DFT results

With GAM, we obtain for monoclinic Pd3Se4 (#12) (under uniaxial strain of -1.5% in the [100] direction, other dimensions fixed) a near-Fermi-level density of states (DOS, window half-width ≈ 0.2 eV) of 0.477 states/eV per atom.

With MS1, we obtain for cubic TiAgCuAl (#216) (lattice fixed to that of ScAgCuAl) a near-Fermi-level density of states (DOS, window half-width ≈ 0.2 eV) of 0.483 states/eV per atom and a mean Fermi velocity ⟨vF⟩ of 4.512 10⁵ m/s.

With r2SCAN meta-GGA, we obtain for rhombohedral Ta3Ru4Zn (#166) a near-Fermi-level density of states (DOS, window half-width ≈ 0.2 eV) of 0.523 states/eV per atom.

With DFT (PBEsol), we obtain for rhombohedral WTa2Co (#166) a near-Fermi-level density of states (DOS, window half-width ≈ 0.2 eV) of 1.079 states/eV per atom and a mean Fermi velocity ⟨vF⟩ of 3.221 10⁵ m/s.

With r2SCAN meta-GGA, we obtain for tetragonal Ta2TiMo5 (#139) a near-Fermi-level density of states (DOS, window half-width ≈ 0.2 eV) of 0.687 states/eV per atom, a polycrystalline shear modulus in the Voigt-Reuss-Hill approximation of 76.22 GPa, an E_VRH of 206.3 GPa, an elastic stiffness c11 of 325.4 GPa, an elastic stiffness c12 of 213.7 GPa and an elastic stiffness c13 of 161.2 GPa.

With optB88-vdW, we obtain for MgIr2Ga2 (P4/mbm) (at 6 GPa) a near-Fermi-level density of states (DOS, window half-width ≈ 0.2 eV) of 0.249 states/eV per atom.

With v2-sregTM, we obtain for tetragonal MgPt4PdSb (#123) a near-Fermi-level density of states (DOS, window half-width ≈ 0.2 eV) of 0.368 states/eV per atom.

Calculations on trigonal Li7Ni2 (#162) with HSE06 hybrid DFT yield a near-Fermi-level density of states (DOS, window half-width ≈ 0.2 eV) of 0.364 states/eV per atom.

Calculations on orthorhombic AgIn5 (#65) with optB88-vdW yield a near-Fermi-level density of states (DOS, window half-width ≈ 0.2 eV) of 0.443 states/eV per atom.

Calculations on rock-salt NbC (#225) (+0.8% equibiaxial strain in (110)) with DFT-LDA yield a near-Fermi-level density of states (DOS, window half-width ≈ 0.2 eV) of 0.375 states/eV per atom and a mean Fermi velocity ⟨vF⟩ of 7.888 10⁵ m/s.

Calculations on rhombohedral HfCoNiSi3 (#160) (+1.5% equibiaxial strain in (0001)) with WC yield a near-Fermi-level density of states (DOS, window half-width ≈ 0.2 eV) of 0.370 states/eV per atom.

Calculations on GeSi2C2 (R3m) with TM yield a near-Fermi-level density of states (DOS, window half-width ≈ 0.2 eV) of 0.118 states/eV per atom.